NaK₃Te₂O₆ (space group P3̄); MS2; atomic volume 18.5 Å³ per atom
NbNO (space group I4₁md), (001)-plane biaxial strain: +3%; GGA-PBEsol; lattice constant a 4.021 angstrom; cell parameter along the c axis 9.774 angstrom; density 5.167 g/cc; mean NN distance 1.937 angstrom; shortest Nb nearest-neighbour distance 1.898 angstrom; first-shell Nb bond distance (max.) 2.083 angstrom